DFT-PBE gives a (100) film of LaScTe (about 9 Å thick (on the ordered crystal's own axes), with Ta for the outermost Sc) a mean nearest-neighbor separation of 2.918 Å, a distance between the outermost atomic planes of 7.549 Å and a distance from a substituted site to the nearest host atom in the film of 2.815 Å. DFT-PBEsol predicts that a (11-20)-oriented NiCuAl3 surface (P3m1, No. 156) (8.1 Å film) has a mean nearest-neighbor separation of 2.403 Å, a film thickness measured between the outermost atomic centers of 6.254 Å and a minimum nearest-neighbour distance of 2.332 Å.